{"formula": "free-standing (110) slab of monoclinic (P21/c) Hf0.5Zr0.5O2 with 4 cation layers", "case": "interleaved Hf and Zr atomic planes, adsorbate-free", "xc": "r2SCAN+rVV10", "remark": "not checked against measurements; the k-mesh can miss a band edge", "ionization energy averaged over both surfaces [eV]": 6.14, "electron affinity E_vac − EC (avg. of both sides) [eV]": 1.89, "computed energy gap (counting any surface states) [eV]": 4.25}
{"formula": "ZrAu3", "sg": "Pmmn", "case": "r2SCAN structure, axes a < c < b", "xc": "r2SCAN+SOC", "product of bulk resistivity and electron mean free path for current along a, with constant mean free path [×10⁻¹⁶ Ω m²]": 19.0, "ρ₀λ product along b (constant mean free path approximation) [×10⁻¹⁶ Ω m²]": 10.4, "(ρ₀λ)_c, constant mean free path [×10⁻¹⁶ Ω m²]": 20.9, "ratio λ/⟨σ⟩ of mean free path to direction-averaged conductivity (constant λ) [×10⁻¹⁶ Ω m²]": 15.2}
{"formula": "interstitial F in amorphous InGaZnO4 (cooled at 270 K/ps)", "case": "at a site where it rests at charge -1 as a fluoride ion, with F bonded to In at 2.15 Å, In at 2.16 Å, In at 2.55 Å, Fermi level at the conduction band minimum, against ½F2", "xc": "HISS", "remark": "a learned potential made the glass; not checked against measurements; one site in one model", "E_f (q = -1) [eV]": -4.20}
{"formula": "anatase TiO2:Ga (2 Ga replacing Ti, 1 O vacancy, 16-formula-unit cell)", "case": "energetically most favorable arrangement found, stress-free cell (P2/m), referred to ideal anatase axes with a ≤ b, mechanically clamped single-domain response at 0 K", "xc": "r2SCAN+rVV10 with PBEsol's Born charges and ε∞", "remark": "this method missed its lab check; its symmetry isn't settled", "large-signal εr (E ∥ b, ±1 MV/cm)": 51.3, "induced polarization ΔP along b at E = 1 MV/cm [μC/cm2]": 4.45, "energy storage density at 1 MV/cm along b [J/cm³]": 2.21}
{"formula": "the gas-phase dissociative electron attachment e⁻ + GeCl3Br → GeCl3 + Br⁻", "xc": "PBE0-D3(BJ)//ωB97X-D3(BJ)", "remark": "not checked against measurements", "thermodynamic threshold energy at 0 K [eV]": -0.11}
{"formula": "a-InGaZnO (In:Ga:Zn = 2:1:1)", "case": "O atom (bonded to 2 In and 1 Ga; 3.87 Å from the defect) at interstitial H (charge +1; as a hydroxyl; nearest metals Zn at 2.3 Å, Ga at 2.4 Å, Zn at 2.9 Å, Zn at 3.0 Å and In at 3.0 Å)", "xc": "r²SCAN", "remark": "not checked against measurements; a learned potential made the glass; the structure isn't a minimum in HSE06; without the cell's charged background, about 0.2 eV higher per unit of positive charge; with the core hole its sign may differ", "initial-state contribution to the O 1s binding energy shift from the average over O atoms in the defect-free film [eV]": 0.07, "O 1s BE shift (initial state only, same atom, defective minus pristine) [eV]": 0.01}
{"formula": "L12 Pd3Y", "case": "r2SCAN-optimized geometry", "xc": "r2SCAN+SOC + Boltzmann transport with a constant mean free path", "remark": "not checked against measurements", "transverse Lorentz-force magnetoresistance Δρ/ρ (mean over three axes, B × MFP = 100 T nm) [%]": 0.24, "transverse Lorentz-force magnetoresistance Δρ/ρ (mean over three axes, B × MFP = 1000 T nm) [%]": 15, "longitudinal orbital MR (three-axis average, field × mean free path = 100 T nm) [%]": 0.18, "longitudinal orbital MR (three-axis average, field × mean free path = 1000 T nm) [%]": 10}
{"formula": "magnesium and hafnium co-doped GaN, hexagonal BN-like polymorph with planarity enforced, 25% and 25% of cation sites respectively", "case": "stress-free, Ga24Mg12Hf12N48 SQS supercell, one configuration", "xc": "r2SCAN+rVV10", "effective coordination number of N": 4.2, "mean N bond length [Å]": 2.055}
{"formula": "the asymmetric 41.0° grain boundary (1 -11 7)/(3 -3 1) (Σ57) in CsCl-type NiAl", "xc": "RPBE", "remark": "not checked against measurements", "excess energy of the grain boundary per unit area [J m-2]": 1.16}
{"formula": "TiO2", "sg": "P42/mnm", "case": "cleavage on the (110) plane, rutile-type structure, cut between atomic planes 0.71 Å apart, with O outermost on both sides", "xc": "HSE06 on r2SCAN geometries", "remark": "not checked against measurements; may depend on the slab's thickness", "ideal work of separation to form two surfaces relaxed with (1×1) periodicity [J m-2]": 1.324}
{"formula": "gas-phase dissociative electron attachment e⁻ + SnMe3(CH2Ph) → SnMe3 + CH2Ph⁻", "xc": "B2GP-PLYP-D3(BJ)//ωB97X-D3(BJ)", "remark": "not checked against measurements", "thermodynamic threshold energy at 0 K [eV]": 1.72}
{"formula": "NMe3 adsorbed on Ir(111), with a quarter layer of O in fcc hollows (2×2)", "case": "0.98 intact molecules per nm²", "xc": "r2SCAN+rVV10", "E_def,surf [eV]": 0.26, "energy cost of distorting the adsorbate from its free geometry to its adsorbed geometry [eV]": 0.12, "interaction energy between the distorted adsorbate and distorted surface [eV]": -2.04, "Ec^nl contribution to E_ads [eV]": -0.56}
{"formula": "bare (100)-oriented silicon surface with asymmetric dimers in a primitive (2×2) pattern", "case": "surface Si atom (bonded to 3 Si, and to Cl of the adsorbate; 0.3 Å below the adsorbate-free surface's top heavy atom) beside the adsorbed product of the step SiMe3Cl → SiMe3* + Cl*, surface concentration Γ = 0.85 nm⁻²", "xc": "HSE06 ΔSCF on r2SCAN+rVV10 geometries", "remark": "its lab check passed, but had no case like this; the product may have lower forms", "Si 2p3/2 BE (vs. E_vac of the adsorbate-free surface, one-point calibration to experiment) [eV]": 105.12, "ΔBE(Si 2p3/2) vs. the substrate peak [eV]": 0.82}
{"formula": "bare tungsten(110)", "case": "inhibitor layer of hexafluoroacetylacetone (enol) (bound by Hhfac → C5HO2F6* + ½ H2), surface cell area 1.48 nm²", "xc": "optB88-vdW//r2SCAN+rVV10", "remark": "r2SCAN+rVV10 missed its lab check on layers' densities and losses", "θ_sat, until sites run out or further molecules gain over 2.0 eV less than the first [molecules per nm²]": 2.7}
{"formula": "amorphous In-Ga oxide (In:Ga = 1:1)", "case": "Ga atom (bonded to 5 O at 1.84 to 2.18 Å), defect-free, quenched sample 1", "xc": "LAK on r2SCAN geometries", "remark": "such values missed their lab check; a learned potential made the glass", "quadrupole interaction constant C_Q of the ⁷¹Ga nucleus [MHz]": -15.5}
{"formula": "clean AlN(10-10)", "case": "reaction NH3(g) → NH2* + H* (dissociative adsorption; NH2 goes to the Al atom and H to the N atom) at two bonded surface atoms (bare Al and bare N), 1.23 nm² cell", "xc": "ωB97M-V//r2SCAN+rVV10", "remark": "not checked against measurements", "adsorption energy before reaction (negative if bound) [eV]": -1.89, "reaction energy with the separated reactants as the zero of energy, to the product [eV]": -2.53}
{"formula": "4H-carborundum", "sg": "P63mc, No. 186", "case": "native C interstitial, total magnetization (μB): 2 for q = 0, 1 for q = -1, metastable minimum for q = 0", "xc": "r²SCAN", "remark": "such barriers missed their lab check, and real ones can be far lower", "classical electron capture barrier at charge 0 from the configuration coordinate diagram [eV]": 0.04, "electron capture barrier from Marcus theory (initial charge state 0) [eV]": 0.04, "classical activation energy for hole capture at charge -1, from the CC diagram [eV]": 1.01, "Eb (Marcus), hole capture, q = -1 [eV]": 0.44}
{"formula": "α-cristobalite SiO2(101) with 4.9 single silanols per nm²", "case": "reaction O-H* + InMe3 → O-InMe2* + CH4 (first ligand exchange), 1.63 nm² cell", "xc": "r2SCAN+rVV10", "Bader charge of the reacting H atom at the transition state [e]": 0.54, "Bader charge of the reacting In atom at the transition state [e]": 1.40, "Bader charge of the reacting C atom at the transition state [e]": -0.47}
{"formula": "amorphous In2O3", "case": "O atom (bonded to 4 In; 3.09 Å from the defect) at interstitial H (charge -1; as a hydroxyl; nearest metals In at 2.6 Å, In at 2.7 Å, In at 2.8 Å, In at 2.9 Å and In at 2.9 Å)", "xc": "r²SCAN", "remark": "not checked against measurements; a learned potential made the glass; it may ionize in a larger cell; metals trap two of the electrons, and in HSE06 such forms are almost never as stable as charge +1; includes a lasting rearrangement of the glass; without the cell's charged background, about 0.2 eV higher per unit of positive charge; with the core hole its sign may differ", "initial-state contribution to the O 1s binding energy shift from the average over O atoms in the defect-free film [eV]": 0.29, "O 1s BE shift (initial state only, same atom, defective minus pristine) [eV]": -0.19}
{"formula": "gas-phase dissociative ionization e⁻ + NiCp(OH) → Ni(OH)⁺ + Cp + 2 e⁻", "xc": "ωB97M-V//ωB97X-D3(BJ)", "remark": "not checked against measurements", "thermodynamic threshold energy at 0 K [eV]": 11.78}
{"formula": "β-Si3N4(0001) with surface group densities of 6.0 nm⁻² (OH) and 6.0 nm⁻² (NH)", "case": "reaction O-H* + MoCl5 → O-MoCl4* + HCl, 1.50 nm² slab cell, gas phase at 10 Pa", "xc": "transition-state theory on optB88-vdW//r2SCAN+rVV10", "remark": "r2SCAN+rVV10 missed its lab check on sticking probabilities; a higher saddle may lie on the way; includes a surface proton's move; the slab has a lower form", "Arrhenius activation energy Ea with the adsorbed state as initial state, T = 250 °C [eV]": 1.48, "log10 of the rate constant from the adsorbed state in s⁻¹ at 250 °C": -1.1}
{"formula": "the gas-phase dissociative electron attachment e⁻ + (SiMe2OMe)2O → (CH3)2SiOSi(CH3)2OCH3⁻ + OCH3", "case": "parent molecule: 1,3-dimethoxytetramethyldisiloxane", "xc": "r2SCAN-D4//ωB97X-D3(BJ)", "remark": "not checked against measurements", "thermodynamic threshold energy at 0 K [eV]": 3.93}
{"formula": "zinc monoxide", "case": "Al–Mg defect pair (Al(Zn)–Mg(Zn)), charge +1, atom: O with 1 Al at 1.79 Å, 1 Mg at 2.01 Å and 2 Zn at 2.05 Å, 1.8 Å from the defect", "xc": "r2SCAN ΔSCF", "remark": "such values missed their lab check", "O 1s BE shift vs. pristine crystal [eV]": 1.06, "initial-state O 1s binding-energy shift with respect to the pristine crystal [eV]": 0.60, "ΔEB(O 1s) due to final-state effects (vs. the pristine host) [eV]": 0.46}
{"formula": "amorphous gallium zinc oxide (Ga:Zn = 5:1) with self-trapped holes forming a peroxide defect of charge +2", "case": "residing within a few Å of an O atom with states at the top of the valence band, original first shell: 2 Ga at 1.88 and 1.91 Å, 1 Zn at 1.92 Å", "xc": "HISS", "remark": "a learned potential made the glass; not checked against measurements, and a related check on crystals missed; one site in one model", "transition level ε(2+/0) measured down from the CBM [eV]": 3.06, "transition level ε(2+/0) measured from the VBM [eV]": 1.20}